First-principles data

At the HSE06 level, BeInAl2SiN5 (P21) shows a theoretical least direct gap of 4.46 eV, a density of 4.43 g/cm³ and an energy above competing phases of 83 meV/atom.
At the r2SCAN+U level, Sr<sub>3</sub>Ti<sub>2</sub>TcO<sub>9</sub> (C2/m) shows a theoretical least direct gap of 1.42 eV.